At the r2SCAN+rVV10 level, a surface Ir atom (bonded to 9 Ir, and to P of the adsorbate; 0.1 Å above the adsorbate-free surface's top heavy atom) beside reacted PH3 (split into PH2 (on Ir) and H (on Ir)) on bare Ir(111) surface (0.98 nm⁻² coverage) (remark: other products may be lower) shows a minimum Ir–Ir bond length of 2.67 Å, an upper end of the Ir–Ir bond-length range of 2.78 Å and a distance from surface Ir to the bonded P atom of the adsorbate of 2.25 Å.